Compound, Symmetry, System, Method, Remark, Result, measured
NbTi3Si4, Pmmm, -, PET-OMat-S (machine-learned potential), -, arithmetic mean of the Voigt and Reuss shear moduli 54.84 GPa; Young's modulus E in the Hill approximation 145.3 GPa, -
hexagonal ZnTe, P63mc, -, PBEsol, -, arithmetic mean of the Voigt and Reuss shear moduli 23.57 GPa; Young's modulus E in the Hill approximation 61.42 GPa; elastic stiffness c11 86.05 GPa; elastic stiffness c12 39.27 GPa; elastic stiffness c13 28.85 GPa, "ZnTe (F-43m): shear modulus = 23.5 GPa, Young's modulus = 61.1 GPa"
lead zirconium oxide PbZrO3, Pm-3m, cell parameters taken from PbTiO3, vdW-DF, -, arithmetic mean of the Voigt and Reuss shear moduli 112.8 GPa; Young's modulus E in the Hill approximation 298.7 GPa; elastic stiffness c11 531.6 GPa; elastic stiffness c12 158.2 GPa; elastic stiffness c44 79.53 GPa, "unstrained PbZrO3 (cubic perovskite, Pm-3m): C11 = 180.3 GPa (single crystal, paraelectric phase, softened close to the antiferroelectric transition temperature, Brillouin light scattering), C44 = 62.6 GPa (single crystal, paraelectric phase, close to the antiferroelectric transition temperature, Brillouin light scattering)"
CsCl-type ZrIr, -, -, BLYP, doubtful: the cell is unstable against strain in DFT, arithmetic mean of the Voigt and Reuss shear moduli 12.72 GPa; Young's modulus E in the Hill approximation 37.28 GPa; elastic stiffness c11 179.4 GPa; elastic stiffness c12 178.9 GPa; elastic stiffness c44 41.23 GPa; polycrystalline Poisson's ratio ν (Hill average) 0.465, -